DFT results

According to r²SCAN, Al5Pt4Ir8Sc9CsTe2 (No. 156) has a compression modulus of 95 GPa.
At the r²SCAN level, a Ti2HfN3(10-10) slab (No. 194) shows a hydrogen adsorption energy calculated with the r²SCAN functional of -0.99 eV.
According to r²SCAN, a TaLaSr2O6(100) slab (No. 14) (remark: on (100), next to La, O and Sr) has an energy barrier for dissociating gaseous H2 on the surface (r²SCAN) of 0.01 eV, an Ea(H2* dissociation, r2SCAN) of 0.13 eV and a r²SCAN transition state energy for dissociative chemisorption of H2 of 0.01 eV.
At the r²SCAN level, SrSi4O9 (No. 150) shows an average volume per atom of 11.2 Å³ per atom.
At the r²SCAN level, Cd8K16Te15 (No. 1) shows a r2SCAN-calculated ε_inf of 4.69.
At the r2SCAN+rVV10 level, Ag2AlBSe4 (I-4) shows a Wulff shape elongation of 1.22, a degree of flatness of the equilibrium particle shape of 1, a percentage area of the main crystallographic form in the equilibrium habit of 75 %, a Wulff-averaged surface energy of 0.45 J m⁻², a nanoparticle formation energy (size 5 nm) of -0.329 eV atom⁻¹ and a Wulff shape sphericity Ψ of 0.91.
At the r2SCAN+rVV10 level, CsK5Mg6F18 (P4/mmm) shows a Wulff shape elongation of 1, a degree of flatness of the equilibrium particle shape of 1.46, a Wulff-averaged surface energy of 0.57 J m⁻² and a nanoparticle formation energy (size 5 nm) of -3.534 eV atom⁻¹.
At the r²SCAN level, Nb9Cr3S16 (No. 12) shows a ρ_calc of 5.09 g/cm³, a decomposition energy ΔEd (compound minus competing phases) of 18 meV per atom and a crystal binding energy relative to isolated atoms of 5.38 eV atom⁻¹.
At the r2SCAN+U level, FeMn2NaO6 (No. 193) shows a ρ_calc of 3.76 g/cm³ and a decomposition energy ΔEd (compound minus competing phases) of 48 meV per atom.
According to r²SCAN, SnTi20GeS36 (No. 156) has an average volume per atom of 19.8 Å³ per atom.
According to r²SCAN, Nb10O23 (C2/m) has a total magnetic moment per atom of 0.02 μB/atom.
At the HSE06 level, Ag2Zr(SeO3)2F2 (Cmce) shows a total magnetic moment per atom of 0.00 μB/atom.
At the r²SCAN level, BiMnHf (No. 129) shows an average volume per atom of 23.3 Å³ per atom.
At the r²SCAN level, Cu2ZrP2 (No. 139) shows an average volume per atom of 14.4 Å³ per atom.
According to r²SCAN, a Zn2Ag2Zr3(110) slab (No. 139) has a surface energy σ of 1.58 J m⁻².
According to HSE06, V2SnO7 (No. 205) has a calculated minimum vertical gap between the valence and conduction bands of 4.27 eV and a calculated band-gap energy (incl. SOC) of 4.26 eV.